Calculated properties

HISS run on WMoAl₁₀ in P312 finished: calculated Eg = 0.00 eV
r²SCAN+D3(BJ) run on Zr₃S₃SeTe₂ in P31m finished: ΔHf = -1.55 eV atom⁻¹
DFT (r2SCAN) run on Cu₂AlGaI₈ in C2 finished: ΔHf = -0.71 eV atom⁻¹
DFT (PBEsol) run on Ca₂Rh₃P in R3̄m finished: ab-plane ρ × λ = 17.09 10⁻¹⁶ Ω m², c-axis resistivity–mean free path product = 12.02 10⁻¹⁶ Ω m², isotropic Poisson ratio (VRH) = 0.320, polycrystalline longitudinal elastic wave velocity vl = 5.478 km s⁻¹, polycrystalline transverse sound velocity = 2.816 km s⁻¹, Debye temperature derived from elastic moduli = 369.9 K